First-principles data

HSE06 hybrid DFT run on Mg3CdZn2Te6 (space group P1), sulfur dopant on a tellurium site (STe) (site 5 of 6), 1 in 24 finished: substitution energy = -0.7 eV
rVV10 run on V2MnBr6 (space group C2/m) (remark: not the ground state) finished: volume per atom = 26 Å³/atom